Calculated properties

NaLiTe (P4/nmm, no. 129), (1 0 0) surface plane, 11.2 Å film | rMS-RPBEl | ionization potential (IP): 4.61 eV
InAl<sub>3</sub>PAs<sub>3</sub> (P3m1, no. 156), (11-20) surface plane, 10.1 Å film | N12 | ionization potential (IP): 4.96 eV
PbGe<sub>2</sub>F<sub>6</sub> (C2/m, no. 12), (0 1 0) surface plane, 6.9 Å film | HISS+SOC (remark: doubtful: the cells may differ in a second way, such as a distortion that only some of them made, so their differences needn't come from the stated change) | ionization potential (IP): 8.06 eV
In<sub>3</sub>Al<sub>2</sub>NP<sub>4</sub> (Cm, no. 8), (0 1 0) surface plane, 3.9 Å film | PBEsol | ionization potential (IP): 5.79 eV
RbBeF<sub>3</sub> (P2<sub>1</sub>2<sub>1</sub>2<sub>1</sub>, no. 19), (0 0 1) surface plane, 18.8 Å film | HSE06 | ionization potential (IP): 8.82 eV
GaAl<sub>2</sub>N<sub>2</sub>P (P3m1, no. 156), (11-20) surface plane, 8.3 Å film | r2SCAN | ionization potential (IP): 4.86 eV
CrSbS<sub>3</sub> (Pnma, no. 62), (0 0 1) surface plane, 12.5 Å film | r2SCAN | ionization potential (IP): 5.41 eV
TlCl (Fm-3m, no. 225), (1 1 0) surface plane, 11.2 Å film | sX-LDA | ionization potential (IP): 5.83 eV
AcPtI, sheet | r2SCAN | ionization potential (IP): 4.97 eV
BaScAuS3 (P21/m), (010) surface, 7.8 Å film | r2SCAN | ionization potential (IP): 5.51 eV
MgCu<sub>2</sub>SiSe<sub>3</sub>Te (Cm, no. 8), (0 1 0) surface plane, 4.1 Å film | HSE06 | ionization potential (IP): 5.98 eV
LaOH (R-3m, no. 166), (11-20) surface plane, 6.0 Å film | r2SCAN+D4+SOC | ionization potential (IP): 3.94 eV
CdSnBi2 (I-42d), (110) surface, 4.7 Å film | r2SCAN+SOC | ionization potential (IP): 4.47 eV
PbMn<sub>2</sub>Br<sub>6</sub>, substitutional Te impurity at the Br site (next to 3 Mn) in a sheet, 1 in 18 | HSE03 | ionization potential (IP): 6.24 eV
SrPdTe (I41md), (110) surface, 18.8 Å film | optB88-vdW | ionization potential (IP): 3.80 eV
Ga3Al2NP4 (Cm), (010) surface, 7.5 Å film | HISS | ionization potential (IP): 6.37 eV
Ba2MgAsSb (Cmc21), (100) surface, 4.7 Å film | r2SCAN | ionization potential (IP): 2.55 eV
SrCaMgP<sub>2</sub> (Cmc2<sub>1</sub>, no. 36), (1 1 0) surface plane, 8.2 Å film | PBEsol | ionization potential (IP): 3.09 eV
CdZn<sub>4</sub>S<sub>3</sub>Se<sub>2</sub> (I-4m2, no. 119), (1 0 0) surface plane, 5.9 Å film | HSE06 | ionization potential (IP): 6.03 eV
Al<sub>2</sub>O<sub>3</sub> (P2<sub>1</sub>/c, no. 14), (0 0 1) surface plane, 10.1 Å film | HSE12s | ionization potential (IP): 8.90 eV
KCd2Zn2As3 (R-3m), (11-20) surface, 8.4 Å film | HSE12 | ionization potential (IP): 4.52 eV
InGaTe3 (Cc), (010) surface, 19.2 Å film | r2SCAN | ionization potential (IP): 5.48 eV
Ca2Au2AsSb (P3m1), (11-20) surface, 9.0 Å film | MVS | ionization potential (IP): 4.51 eV
KCuTe, (11-20)-oriented film, about 11 Å thick (on the ordered crystal's own axes) | vdW-DF-cx | ionization potential (IP): 3.99 eV